Simulation summary

Formula, Space group, experimental value, Functional, Formation energy from the elements [eV per atom]
magnesium carbodiimide, I4̄2d, MgCN2 (R-3m): formation enthalpy = -60.3 kcal/mol (298 K), hybrid DFT (HSE06), -0.12
intermetallic CoCuAl₃, P3m1, -, DFT (r2SCAN), -0.38
Sr2Al2TiGeO6(BO3)2, P-3, -, DFT (r2SCAN), -2.97
bismuth tin oxide (BiSn₂O₆), P4₂/mnm, -, r²SCAN+rVV10, -1.61
cinnabar-type mercury(II) telluride, -, HgTe (F-43m): formation enthalpy = -33.9 kJ/mol (298 K), r²SCAN+rVV10, -0.15
thallium mercury sulfide (Tl₂HgS₄), Pnma, -, r²SCAN+rVV10, -0.13
Na2LiMgB6C6, Cm, -, DFT (r2SCAN), -0.19
intermetallic Tc₇Ni, P3̄m1, -, DFT (r2SCAN), -0.02
In₄P₂Te₃, Imm2, -, r²SCAN+rVV10, -0.37
intermetallic RaThHg₂Pb₂, P6̄m2, -, DFT-PBEsol, -0.41
strontium yttrium oxide (Sr₉Y₂O₁₂), P3̄m1, -, r²SCAN+rVV10, -3.23
Al₃CuP₂Se₂, P4̄m2, -, r²SCAN+rVV10, -0.73
MnV5Cl12, P-3m1, -, r²SCAN+U+rVV10, -1.62
Zr4Mo3Re3Tc2, Amm2, -, DFT (r2SCAN), -0.29
chalcopyrite zinc germanium diphosphide, -, formation enthalpy = -96.7 kJ/mol, DFT (r2SCAN), -0.29
Zn₂TlK₃Si₂Te₈, P222, -, hybrid DFT (HSE06), -0.63
NbV3O6, R3, -, r²SCAN+U, -2.60
Hf₃B₄N, R3̄m, -, DFT (r2SCAN), -1.25
SbTeSe, C2/m, -, r²SCAN+rVV10, -0.15
intermetallic HfCo₅, P6/mmm, -, DFT (r2SCAN), -0.08
V₃Na₈KO₃S₉, Cc, -, hybrid DFT (HSE06), -1.48
potassium iron oxide (K₂FeO₃), Cmcm, -, r²SCAN+U, -1.60
ordered FeSe₁.₅S₀.₅, P2₁, -, r²SCAN+rVV10, -0.38
Sn₃TeSe₂, Pnma, -, r²SCAN+rVV10, -0.40